With r2SCAN, we obtain for HfRu5Al4 (space group P4/mmm) (at 5 GPa) an atomic volume of 13.7 Å³ per atom.

With r2SCAN, we obtain for a 2D sheet of NbMoS4 (biaxial in-plane strain ε = +4%) a computed VBM–CBM gap of 0.00 eV.

With r2SCAN, we obtain for Mg3Ni3P4 (space group P-43m) a crystal density of 3.856 g/cm³, an average distance from each atom to its closest neighbor of 2.336 Å, a lattice parameter a of 5.435 Å and an average Ni-site bond length (4 nearest neighbors) of 2.236 Å.

With rVV10, we obtain for CTe2 (space group Pbcn) a computed VBM–CBM gap of 0.55 eV.

With r2SCAN, we obtain for LiLuRhSb (space group F-43m) a formation energy of -0.91 eV per atom.

With r2SCAN, we obtain for Ni5Sn (space group C2/m) (collinear AFM, moments changing sign from one (010) plane to the next) a computed VBM–CBM gap of 0.00 eV.

With r2SCAN, we obtain for Pb2SnZnS4 (space group Pm) (under 4 GPa) an atomic volume of 24.9 Å³ per atom.

Calculations on cubic double perovskite Sr2AlTaO6 with RPA@r²SCAN yield an E − E(P4/mmm, form 1) of -49.03 meV atom⁻¹.